Computed values

* ruthenium interstitial in amorphous Y2O3, charge -1, mean over cells' lowest sites: r2SCAN (remark: this method missed its lab check; a learned potential made the glass; charge or spin leaves the guest in some cells) distance from Ru to its nearest atom 2.13 Å
* elemental silicon (Si) [Fd-3m, cubic], interstitial ruthenium atom at a 90° Shockley partial dislocation, Burgers vector 1/6⟨112⟩, line along ⟨110⟩, glide plane (111), core structure: glide set, with the single-period reconstruction, one defect per 15.4 Å of line: r2SCAN distance from Ru to its nearest atom (at the core, charge 0) 2.30 Å, Löwdin charge of Ru (at the core, charge 0) 0.12 e, distance of its best site from the core's centre (charge 0) 1.5 Å, excess Voronoi volume of its best site in the clean core (charge 0) -1.7 %